{"formula": "fluorinated α-Al2O3(0001), with 15.3 F per nm²", "case": "reaction Al* + 3 F* + 2 HCOOH(g) → Al vacancy + AlF(HCOO)2(g) + 2 HF(g) at a top Al atom (originally bonded to 3 O and 3 F), 1.37 nm² cell", "xc": "RPBE//r²SCAN+rVV10", "remark": "r2SCAN+rVV10 missed its lab check on which materials etch", "energy of the overall reaction per atom removed [eV]": 2.56}